First-principles data

Formula  Space group  Case  Functional  Result  experiment
Nowotny–Juza lithium zinc arsenide  -  ε = +2% along [110], all other strain components zero  TASK  calculated band gap E_g 1.79 eV  unstrained LiZnAs (F-43m): band gap 1.51 eV
Zr2TiSb  P4/mmm  -  DFT-PBEsol  single-crystal elastic constant C13 96.78 GPa; single-crystal elastic constant C33 177.0 GPa; single-crystal elastic constant C44 73.40 GPa; ħω_p (directional average) 4.447 eV; in-plane Drude plasma frequency 4.495 eV; intraband plasma frequency ω_p (E ∥ c) 4.349 eV  -